Simulation summary

## CaPtGe2 (Cmcm), (010) surface, ending in CaGe2 over 2 Pt
r²SCAN results
work function Φ: 3.50 eV

## diopside-type CaMgGe2O6, (001) slab, O-terminated, with O, O and Ge beneath, from the bulk band edges
HSE06 results
E_vac − E_VBM: 7.23 eV